Calculated properties

## CdI2-type MgI2 (P-3m1)
rVV10 results
calculated band-gap energy: 3.21 eV

## CoSO4F (C2/c)
PBE+U results
net magnetization: 0.00 μ_B/atom